Simulation summary

DD-RSH-CAM with spin-orbit coupling run on tetragonal Na2CuTaSe4 (sodium copper tantalum selenide) [P-42m] finished: calculated VBM–CBM gap = 4.37 eV
DFT (r2SCAN) run on Dy2Fe17C3 [R-3m] (remark: 4f levels left out) finished: calculated VBM–CBM gap = 0.00 eV